DFT results

## MgZnO$_{2}$ [P4/mmm, #123]
MACE-MPA-0 (machine-learned potential) results
Debye temperature Θ$_{D}$ from the average sound velocity: 638.7 K

## In$_{3}$Al$_{2}$GaP$_{2}$As$_{4}$ [C2, #5]
MACE-MPA-0 (machine-learned potential) results
bulk modulus: 66 GPa

## LiCaSn [P-6m2, #187], Li-site Zn (3-fold site), site fraction 1/12
r2SCAN+rVV10 results
remark: doubtful
density of states within about 0.4 eV of the Fermi energy: 0.300 states/eV per atom

## BiSbSeTe2 [P2/m], sheet, 2 layers
PET-OMat-S+D3(BJ) (machine-learned potential) results
cleaving energy: 0.4 J m⁻²